## Fe2 In1 O1 [I4_1/amd]
PBEsol+DMFT results
remark: not the ground state
largest local d moment surviving at long times in the paramagnet: 2.231 μB
maximum short-time (τ = 0) d-shell moment: 2.561 μB

## Cd3 V1 [Pm-3m], -1.5% strain along [110], no Poisson relaxation
PBEsol+DMFT results
remark: not the ground state
largest local d moment surviving at long times in the paramagnet: 3.833 μB
maximum short-time (τ = 0) d-shell moment: 3.984 μB

## Ag1 Au2 Ba4 Cu1 O8 [I4/mmm], external pressure of 10 GPa
PBEsol+DMFT results
largest local d moment surviving at long times in the paramagnet: 0.039 μB
maximum short-time (τ = 0) d-shell moment: 0.760 μB
quasiparticle mass enhancement: 1.011

## Mg1 O3 V1 [Cmcm], biaxial ε∥ = +1.6%, (100) plane
PBEsol+DMFT results
largest local d moment surviving at long times in the paramagnet: 1.016 μB
maximum short-time (τ = 0) d-shell moment: 1.586 μB

## Se2 Te4 Ti3 [P-3m1]
PBEsol+DMFT results
largest local d moment surviving at long times in the paramagnet: 0.140 μB
maximum short-time (τ = 0) d-shell moment: 1.546 μB
quasiparticle mass enhancement: 1.154

## ZrMn2Zn3 [P4/mmm]
PBEsol+DMFT results
remark: not the ground state
largest local d moment surviving at long times in the paramagnet: 3.063 μB
maximum short-time (τ = 0) d-shell moment: 3.291 μB

## Fe1 Sb1 Sc1 [P6_3mc]
PBEsol+DMFT results
largest local d moment surviving at long times in the paramagnet: 1.415 μB
maximum short-time (τ = 0) d-shell moment: 2.079 μB
quasiparticle mass enhancement: 3.522

## Ag3 Cr1 [I4/mmm]
PBEsol+DMFT results
largest local d moment surviving at long times in the paramagnet: 4.560 μB
maximum short-time (τ = 0) d-shell moment: 4.612 μB